First-principles data

[r²SCAN+rVV10] H-covered Si(001)-2×1, with its top three layers of Ge, reaction H* + H* → H2(g) (recombinative desorption; both atoms leave one Ge atom) with both atoms from the first of two neighbouring top atoms that aren't dimerised (GeH-H and GeH-H), slab model with a 2.36 nm² lateral cell: d(H–H) at the TS (bond formed) = 1.26 angstrom, R(Ge-H) in the transition-state geometry, shorter of the two bonds broken = 1.59 angstrom, R(Ge-H) in the transition-state geometry, longer of the two bonds broken = 1.71 angstrom, lower bound on the size of the imaginary frequency along the reaction coordinate at the TS = 1105 cm⁻¹
[r²SCAN+rVV10] otherwise clean Si(001)-2×1, strained by +3.0% in its plane, reaction H* + H* → H2(g) (recombinative desorption) at neighbouring atoms of two dimers in one row (Si-H and Si-H), 2.51 nm² cell (remark: a bare dimer is flat rather than buckled in some state; on this stretched face a flat dimer may be lower): d(H–H) at the TS (bond formed) = 0.84 angstrom, R(Si-H) in the transition-state geometry, shorter of the two bonds broken = 2.13 angstrom, R(Si-H) in the transition-state geometry, longer of the two bonds broken = 2.14 angstrom, lower bound on the size of the imaginary frequency along the reaction coordinate at the TS = 260 cm⁻¹
[r²SCAN+rVV10] amorphous SiO2 with a methylated surface, used as a model of SiOCH, having 2.8 Si-CH3 and 1.4 OH per square nanometer, reaction O-H* + SiH3Cl → O-SiH2Cl* + H2, 1.45 nm² of surface per supercell (remark: one patch of a glass that a learned potential made; the slab may have a lower form): H-H separation at the saddle point (bond formed in the reaction) = 1.24 angstrom, d_TS(Si–O) of the bond formed in the reaction = 1.82 angstrom, d_TS(O–H) of the bond cleaved in the reaction = 1.09 angstrom, d_TS(Si–H) of the bond cleaved in the reaction = 1.68 angstrom, lower bound for the imaginary normal-mode frequency of the first-order saddle point = 1011 cm⁻¹